crystal & symmetry & functional & lowest optical phonon frequency at Γ (imaginary shown as negative) [cm-1] \\
\hline
Hf$_3$PtSe$_8$ & C2/m, #12 & rVV10 & 22.92 \\
Sc2BiO2 & I4/mmm & PBEsol & 60.39 \\
Cu5GaAl2 & I4/mmm & PBEsol & 34.17 \\
Sc$_5$Ga$_2$N$_7$ & C2/m, #12 & PBEsol & 88.07 \\